In experiments on the interface of AlN with SiC, the valence band offset is 1.4 eV (in size, (0001) face). In experiments on the interface of SiC with AlN (wurtzite), the conduction band offset is 1.7 eV (AlN's edge is the higher, film, SiC is 4H polytype). r²SCAN+rVV10 with HSE06 band edges gives a SiC(111)B [F4̄3m]/AlN(0001)A [P6₃mc] junction a valence band offset (SiC relative to AlN) of 1.07 eV and a conduction band offset (SiC relative to AlN) of -2.35 eV.
r²SCAN+rVV10 with HSE06 band edges gives a ZnSe(100) [F4̄3m]/MgF₂(100) [P4₂/mnm] junction a valence band offset (ZnSe relative to MgF₂) of 5.84 eV and a conduction band offset (ZnSe relative to MgF₂) of -1.45 eV.
r²SCAN+rVV10 with HSE06 band edges gives Pmc21 ScAlN2(100) [wurtzite (11-20)] on P63mc InN(10-10) a valence band offset (ScAlN₂ relative to InN) of -0.562 eV and a conduction band offset (ScAlN₂ relative to InN) of 2.96 eV.
r²SCAN+rVV10 with HSE06 band edges predicts that Fddd Sc2S3(001) on F-43m LiAlGe(110) has a valence band offset (Sc₂S₃ relative to LiAlGe) of -1.66 eV and a conduction band offset (Sc₂S₃ relative to LiAlGe) of -0.0505 eV.
r²SCAN+rVV10 with HSE06 band edges predicts that a ZnAl₂Te₄(100) [I4̄]/MoSe₂(0001) [P6₃/mmc] junction has a valence band offset (ZnAl₂Te₄ relative to MoSe₂) of -0.792 eV and a conduction band offset (ZnAl₂Te₄ relative to MoSe₂) of 0.00232 eV.
r²SCAN+rVV10 with HSE06 band edges predicts that an YVO₄(100) [I4₁/amd]/MoTe₂(0001) [P6₃/mmc] junction has a valence band offset (YVO₄ relative to MoTe₂) of -3.37 eV and a conduction band offset (YVO₄ relative to MoTe₂) of -0.121 eV.
r²SCAN+rVV10 with HSE06 band edges gives a Sb₂Se₃(100) [Pnma]/ZnTe(100) [F4̄3m] junction a valence band offset (Sb₂Se₃ relative to ZnTe) of -1.02 eV and a conduction band offset (Sb₂Se₃ relative to ZnTe) of -1.71 eV.
As measured, the interface of Ge with GaP has a valence band offset of 0.8 eV (in size, (110) face, amorphous Ge on GaP(110), photoemission) and a conduction band offset of 0.77 eV (GaP's edge is the higher, (110) face, amorphous Ge on GaP(110), photoemission). r²SCAN+rVV10 with HSE06 band edges predicts that a GaP(110) [F4̄3m]/Ge(100) [Fd3̄m] junction, fit 4 has a valence band offset (GaP relative to Ge) of -1.03 eV and a conduction band offset (GaP relative to Ge) of 0.507 eV.
r²SCAN+rVV10 with HSE06 band edges gives a Li₂Te(110) [Fm3̄m]/CdTe(110) [F4̄3m] junction a valence band offset (Li₂Te relative to CdTe) of -0.408 eV and a conduction band offset (Li₂Te relative to CdTe) of 1.22 eV.
r²SCAN+rVV10 with HSE06 band edges predicts that R-3m B6O(01-12) on Pmc21 AlGaN2(100) [wurtzite (11-20)] has a valence band offset (B₆O relative to AlGaN₂) of 1.23 eV and a conduction band offset (B₆O relative to AlGaN₂) of -0.353 eV.
r²SCAN+rVV10 with HSE06 band edges predicts that a Ca₃WO₆(001) [P2₁/c]/Ge(100) [Fd3̄m] junction has a valence band offset (Ca₃WO₆ relative to Ge) of -3.95 eV and a conduction band offset (Ca₃WO₆ relative to Ge) of 0.00283 eV.
r²SCAN+rVV10 with HSE06 band edges predicts that a SiC₂N₄(111) [Pn3̄m]/AlF₃(0001) [R3̄c] junction has a valence band offset (SiC₂N₄ relative to AlF₃) of 5.91 eV and a conduction band offset (SiC₂N₄ relative to AlF₃) of 0.722 eV.
r²SCAN+rVV10 with HSE06 band edges gives a CaH₂(001) [Pnma]/InP(100) [F4̄3m] junction a valence band offset (CaH₂ relative to InP) of -1.66 eV and a conduction band offset (CaH₂ relative to InP) of 1.09 eV.
r²SCAN+rVV10 with HSE06 band edges gives a BaZrN₂(001) [P4/nmm]/Si(100) [Fd3̄m] junction a valence band offset (BaZrN₂ relative to Si) of -0.448 eV and a conduction band offset (BaZrN₂ relative to Si) of 0.419 eV.
r²SCAN+rVV10 with HSE06 band edges gives an AlAsO₄(0001) [P3₁21]/Hf₂N₂S(0001) [P3̄m1] junction a valence band offset (AlAsO₄ relative to Hf₂N₂S) of -3.17 eV and a conduction band offset (AlAsO₄ relative to Hf₂N₂S) of 1.31 eV.
r²SCAN+rVV10 with HSE06 band edges gives a SbI₃(011̄2) [R3̄]/YCuS₂(101) [Pnma] junction a valence band offset (SbI₃ relative to YCuS₂) of -0.473 eV and a conduction band offset (SbI₃ relative to YCuS₂) of -0.935 eV.
r²SCAN+rVV10 with HSE06 band edges gives a SnS₂(0001) [P3̄m1]/ScPtSb(110) [F4̄3m] junction a valence band offset (SnS₂ relative to ScPtSb) of -1.97 eV and a conduction band offset (SnS₂ relative to ScPtSb) of -0.463 eV.
r²SCAN+rVV10 with HSE06 band edges predicts that a Zr₃GeO₈(001) [I4̄2m]/BaTe(100) [Fm3̄m] junction has a valence band offset (Zr₃GeO₈ relative to BaTe) of -3.31 eV and a conduction band offset (Zr₃GeO₈ relative to BaTe) of 0.365 eV.
r²SCAN+rVV10 with HSE06 band edges predicts that a CdTe(100) [F4̄3m]/BaSe(100) [Fm3̄m] junction has a valence band offset (CdTe relative to BaSe) of 0.856 eV and a conduction band offset (CdTe relative to BaSe) of -0.520 eV.
r²SCAN+rVV10 with HSE06 band edges predicts that a BaO₂(001) [I4/mmm]/Si₃N₄(101̄0) [P6₃/m] junction has a valence band offset (BaO₂ relative to Si₃N₄) of 0.0380 eV and a conduction band offset (BaO₂ relative to Si₃N₄) of -1.90 eV.
r²SCAN+rVV10 with HSE06 band edges predicts that a Bi₂Sn₂O₇(110) [Fd3̄m]/Si₃Ge(112) [P4̄m2] [diamond structure (110)] junction has a valence band offset (Bi₂Sn₂O₇ relative to Si₃Ge) of -2.43 eV and a conduction band offset (Bi₂Sn₂O₇ relative to Si₃Ge) of 0.254 eV.
r²SCAN+rVV10 with HSE06 band edges gives a MgO(100) [Fm3̄m]/InGaSb₂(001) [P4̄m2] [zincblende (100)] junction a valence band offset (MgO relative to InGaSb₂) of -3.10 eV and a conduction band offset (MgO relative to InGaSb₂) of 3.48 eV.
r²SCAN+rVV10 with HSE06 band edges predicts that P-3m1 Li2CeP2(0001) on F-43m GaAs(111)B has a valence band offset (Li₂CeP₂ relative to GaAs) of -0.982 eV and a conduction band offset (Li₂CeP₂ relative to GaAs) of -0.853 eV.
r²SCAN+rVV10 with HSE06 band edges gives a MgO(100) [Fm3̄m]/Cs₂Se₃(010) [Cmc2₁] junction a valence band offset (MgO relative to Cs₂Se₃) of -1.46 eV and a conduction band offset (MgO relative to Cs₂Se₃) of 3.60 eV.